| Crystal | Symmetry | System | Theory | Remark | Theoretical highest occupied to lowest unoccupied eigenvalue gap [eV] | net spin magnetic moment per cell [Bohr magnetons] | Highest spin magnetic moment among all atomic sites [Bohr magnetons] |
|---|---|---|---|---|---|---|---|
| C40 CrSi2 | P6222 | Y substituting for Cr, 1 in 9 | DD-r2SCANH | doubtful: the moment doesn't fit the electron count, so bands are partly filled on this k-mesh | 0.000 | 0.501 | 0.311 |